DFT results

When H₆NiPt (#148) is calculated with r2SCAN meta-GGA, the mean density of states in a window of roughly ±0.2 eV centred on EF is 0.151 states/eV per atom. When Hf₂S₃Te₃Zr (#156) is calculated with rVV10, the mean density of states in a window of roughly ±0.2 eV centred on EF is 0.294 states/eV per atom, the Hill-averaged shear modulus GH is 19.72 GPa, the VRH-averaged elastic modulus E is 49.23 GPa, the elastic stiffness coefficient c11 is 90.57 GPa, the elastic stiffness coefficient c12 is 19.62 GPa and the elastic stiffness coefficient c13 is 13.41 GPa. When Cu₃Sn₄ (#12) (sheared by +3.38% between the [100] and [010] axes) is calculated with r2SCAN+D3(BJ)-ATM, the mean density of states in a window of roughly ±0.2 eV centred on EF is 0.339 states/eV per atom, the strain energy Es is 2.422 meV/atom and the shear stress is 1.129 GPa. When cubic antiperovskite manganese copper nitride is calculated with AM05 (remark: not the ground state), the mean density of states in a window of roughly ±0.2 eV centred on EF is 0.853 states/eV per atom, the DOS spin polarization near EF is 6.54 % and the largest on-site spin moment is 3.004 μ_B. Experimentally, Mn3CuN (tetragonal, P4/mmm) has an ordered moment of 1.12 μB (for Mn, Mn III site, approximate). When MnP-type platinum monogermanide (#62) ((001)-plane biaxial strain: +3%, cell clamped out of plane) is calculated with r2SCAN+D3(BJ)-ATM, the mean density of states in a window of roughly ±0.2 eV centred on EF is 0.242 states/eV per atom, the strain energy Es is 31.00 meV/atom and the mean in-plane stress (negative in compression) is 9.314 GPa. We ran HSE06 hybrid DFT on As₂Ni₂Sr (#139) ((100) biaxial strain, ε = -1.5%) and found that its mean density of states in a window of roughly ±0.2 eV centred on EF is 0.355 states/eV per atom, its strain energy Es is 4.399 meV/atom and its mean in-plane stress (negative in compression) is -2.667 GPa. When CGeSn₆ (#156) ((0001)-plane biaxial strain: +2.4%, cell clamped out of plane) is calculated with HSE06 hybrid DFT, the mean density of states in a window of roughly ±0.2 eV centred on EF is 0.203 states/eV per atom, the strain energy Es is 11.17 meV/atom and the mean in-plane stress (negative in compression) is 2.512 GPa. When D019 Fe₃Ga ((101̄0)-plane biaxial strain: +1.6%, cell clamped out of plane) is calculated with MS-B86bl, the mean density of states in a window of roughly ±0.2 eV centred on EF is 0.586 states/eV per atom, the DOS spin polarization near EF is -41.06 %, the largest on-site spin moment is 2.447 μ_B, the strain energy Es is 6.458 meV/atom and the mean in-plane stress (negative in compression) is 4.757 GPa. Experimentally, unstrained Fe3Ga (Fm-3m) has an ordered moment of 1.5 μB (for Fe, 298 K, site A). When delta-WN (P-6m2) (-1% biaxial strain in the (10-10) plane) is calculated with HSE06 hybrid DFT, the mean density of states in a window of roughly ±0.2 eV centred on EF is 0.415 states/eV per atom, the mean Fermi speed is 8.602 10⁵ m/s, the strain energy Es is 5.649 meV/atom and the mean in-plane stress (negative in compression) is -9.294 GPa. We ran DFT (PBEsol) on AuCu₄Er (#216) ((001) biaxial strain, ε = -1.2%) and found that its mean density of states in a window of roughly ±0.2 eV centred on EF is 1.377 states/eV per atom, its DOS spin polarization near EF is -57.16 %, its largest on-site spin moment is 2.598 μ_B, its strain energy Es is 2.425 meV/atom and its mean in-plane stress (negative in compression) is -2.381 GPa. We ran HSE03 on MnFe2In (Fm-3m) and found that its mean density of states in a window of roughly ±0.2 eV centred on EF is 0.478 states/eV per atom, its DOS spin polarization near EF is -25.21 % and its largest on-site spin moment is 4.077 μ_B. When NiCo2Al3 (P4/mmm) is calculated with rVV10, the mean density of states in a window of roughly ±0.2 eV centred on EF is 0.598 states/eV per atom.